At the r2SCAN level, W6NiGa [Pm-3] (+3.6% biaxial strain in the (110) plane, other dimensions held) shows a mean nearest-neighbour distance of 2.589 Å, a shortest W nearest-neighbour distance of 2.507 Å and a distance from tungsten to the furthest atom in its first coordination sphere of 3.142 Å.
According to r2SCAN+D3(BJ), Pt5Se6Te4 [P-3m1] ([1-100] axis strained by +1.5%, remaining dimensions unchanged) has a mean nearest-neighbour distance of 2.593 Å, a shortest Se nearest-neighbour distance of 2.551 Å and a distance from selenium to the furthest atom in its first coordination sphere of 2.597 Å.
At the HSE06 level, iodide of Millon's base (Hg2IN) (lattice fixed to that of Hg2NBr) shows a mean nearest-neighbour distance of 2.388 Å and a mean first-shell distance at the I site of 3.489 Å.
At the r2SCAN level, Hg3MgS2Se2 [R3m] (+2% biaxial (0001) strain at constant perpendicular cell length) shows a mean nearest-neighbour distance of 2.593 Å, a shortest Hg nearest-neighbour distance of 2.599 Å and a distance from mercury to the furthest atom in its first coordination sphere of 2.715 Å.
According to PBEsol, Fe2Pd7Pt3 [C2/m] (+3.6% [010]/[100] shear strain) has a mean nearest-neighbour distance of 2.669 Å, a shortest Pt nearest-neighbour distance of 2.653 Å and a distance from platinum to the furthest atom in its first coordination sphere of 2.802 Å.
According to PBEsol, FePd2Zn [I4/mmm] (spins up-up-down-down) has a mean nearest-neighbour distance of 2.635 Å.
At the HSE06+D3 level, Ne [Im-3m] (remark: doubtful: two programs disagree under rVV10) shows a mean nearest-neighbour distance of 2.906 Å, a lattice parameter a of 3.355 Å and an average of the 8 shortest interatomic distances from the Ne site of 2.906 Å.
According to PBEsol, Ba2IrO6Pd [Fm-3m] has a mean nearest-neighbour distance of 2.158 Å.
At the r2SCAN level, O8Pt4Zn [R-3m] (lattice fixed to that of Ni4ZnO8) shows a mean nearest-neighbour distance of 2.005 Å and an average of the 6 shortest interatomic distances from the Pt site of 2.039 Å.
At the r2SCAN level, Ga2AlN2P [Imm2] (+1% biaxial strain in the (010) plane, other dimensions held) shows a mean nearest-neighbour distance of 1.998 Å, a shortest Ga nearest-neighbour distance of 1.981 Å and a distance from gallium to the furthest atom in its first coordination sphere of 2.046 Å.
At the r2SCAN level, As2HfMn2 [I4/mmm] (+1% biaxial (110) strain at constant perpendicular cell length) shows a mean nearest-neighbour distance of 2.444 Å, a shortest Hf nearest-neighbour distance of 3.080 Å and a distance from hafnium to the furthest atom in its first coordination sphere of 3.431 Å.
At the r2SCAN level, NbAu2 [P6/mmm] (-4.5% biaxial strain in the (11-20) plane, other dimensions held) shows a mean nearest-neighbour distance of 2.612 Å, a shortest Au nearest-neighbour distance of 2.605 Å and a distance from gold to the furthest atom in its first coordination sphere of 2.975 Å.